When gaseous Ca(mmp)2 (mmp: 1-methoxy-2-methyl-2-propoxo) is calculated with PBE0-D3(BJ), the shortest Ca-O distance, centre to ligand is 2.129 angstrom, the longest Ca–O coordination distance at the Ca center is 2.386 angstrom, the partial charge on the central Ca from IAO population analysis is 1.82 e and the Bader charge of the central Ca atom is 1.63 e.